{"compound": "V-substituted 4H-SiC (P63mc, 6.25% of Si atoms replaced, dopant density 3.0×10²¹ cm⁻³)", "system": "periodic array of neutral dopants, site beside 4 C (quasi-cubic), at the undoped r2SCAN lattice, no spin-orbit coupling", "method": "HSE06 on r²SCAN geometries", "remark": "not checked against measurements", "CBM weight on V [%]": 18, "CBM spin splitting (minority − majority) [eV]": 0.012}